Fe₃CoPd₃Ni₅ [Pmm2, no. 25] by EAM (force field) → lowest optical phonon frequency at Γ (imaginary shown as negative) 83.77 1/cm
MgGeO₃ (magnesium metagermanate) [C2/m, no. 12] by GGA-PBE → lowest optical phonon frequency at Γ (imaginary shown as negative) 102.8 1/cm
Ge₃C [P6₃mc, no. 186] by r²SCAN → lowest optical phonon frequency at Γ (imaginary shown as negative) 56.40 1/cm
TiNbO4 [P-4m2] by SevenNet-0 (machine-learned potential) → lowest optical phonon frequency at Γ (imaginary shown as negative) 48.38 1/cm
1T-PtSe2 [P-3m1], +3% biaxial strain in the (0001) plane, other dimensions held by LDA → lowest optical phonon frequency at Γ (imaginary shown as negative) 160.3 1/cm
CuPt-ordered In2PAs [R3m], -1% uniaxial strain along [0001] by LDA → lowest optical phonon frequency at Γ (imaginary shown as negative) 45.28 1/cm
SiC₃ [P-4m2, no. 115] by GGA-PBEsol → lowest optical phonon frequency at Γ (imaginary shown as negative) 469.9 1/cm, ⟨ε∞⟩ 7.202, orientationally averaged refractive index in the long-wavelength limit 2.684
TiTe₂ (titanium(IV) telluride), 2D sheet by GGA-PBEsol → lowest optical phonon frequency at Γ (imaginary shown as negative) 92.43 1/cm
FeB-type TiSi [Pnma], -1.5% uniaxial strain along [010] by GGA-PBE → lowest optical phonon frequency at Γ (imaginary shown as negative) 164.8 1/cm
Ge₂ZrNbO₆ [Pmm2, no. 25] by GGA-PBEsol → lowest optical phonon frequency at Γ (imaginary shown as negative) -158.8 1/cm
Li₂ScTaRh₄ [R-3m, no. 166] by MACE-MPA-0 (machine-learned potential) → lowest optical phonon frequency at Γ (imaginary shown as negative) 81.44 1/cm
Fe2CoMn [P4/mmm] by MACE-MPA-0 (machine-learned potential) → lowest optical phonon frequency at Γ (imaginary shown as negative) 54.52 1/cm
Pb₄Ga [I4/mmm, no. 139] by PET-MAD-S 1.6 (machine-learned potential) → lowest optical phonon frequency at Γ (imaginary shown as negative) 21.30 1/cm
Cs₂CuAsF₆ [P4/mmm, no. 123] by SevenNet-0 (machine-learned potential) → lowest optical phonon frequency at Γ (imaginary shown as negative) -448.4 1/cm
CdHg₃STe₃ [Pmm2, no. 25], uniaxial [100] strain of +2.25% by LDA → lowest optical phonon frequency at Γ (imaginary shown as negative) 19.69 1/cm
NiZnGe₂ [P-3m1, no. 164] by PET-OMat-S (machine-learned potential) → lowest optical phonon frequency at Γ (imaginary shown as negative) 90.55 1/cm
CdHgTe₂ [P3m1, no. 156], uniaxial [11-20] strain of -1% by PBEsol+D3 → lowest optical phonon frequency at Γ (imaginary shown as negative) 15.76 1/cm
Cd₆Se₅Te [R3, no. 146] by MACE-MPA-0 (machine-learned potential) → lowest optical phonon frequency at Γ (imaginary shown as negative) 34.46 1/cm
hexagonal diamond Si [P63/mmc], +0.5% biaxial strain in the (10-10) plane by spline MEAM (force field) → lowest optical phonon frequency at Γ (imaginary shown as negative) 161.8 1/cm
HfMo2 [Fd-3m] by GGA-PBEsol → lowest optical phonon frequency at Γ (imaginary shown as negative) 140.7 1/cm
S (elemental sulfur) [P3₂21, no. 154] by PBE+D3(BJ) → lowest optical phonon frequency at Γ (imaginary shown as negative) 126.4 1/cm, ⟨ε∞⟩ 5.971, orientationally averaged refractive index in the long-wavelength limit 2.444, ne − no 0.841 [experiment: S (Fddd): refractive index 2.038 (native sulphur); S (rhombic, Fddd): size of the birefringence 0.29 (at 589 nm)]
NbMoPt₆ [P-6m2, no. 187] by SevenNet-0 (machine-learned potential) → lowest optical phonon frequency at Γ (imaginary shown as negative) 47.81 1/cm
SnSi4C5 [P3m1], +1% biaxial strain in the (11-20) plane by GGA-PBE → lowest optical phonon frequency at Γ (imaginary shown as negative) 102.0 1/cm
WN2 [P-6m2], +2% uniaxial strain along [1-100], other dimensions held by GGA-PBEsol → lowest optical phonon frequency at Γ (imaginary shown as negative) 545.4 1/cm, ⟨ε∞⟩ 13.83, orientationally averaged refractive index in the long-wavelength limit 3.719